With RPBE, we obtain for a single Ag adatom at an A step (with a square microfacet) of Os(0001) (remark: the same calculation in r2SCAN+rVV10 missed its lab check on barriers) an upper-terrace diffusion barrier (hopping) of 0.083 eV, a migration barrier along the step bottom, by hopping of 0.296 eV, a descent saddle-point energy for the hop mechanism, relative to the upper-edge adsorption site of 0.110 eV and an additional step-edge barrier for hopping down, taken as descent saddle energy minus terrace saddle energy of -0.037 eV.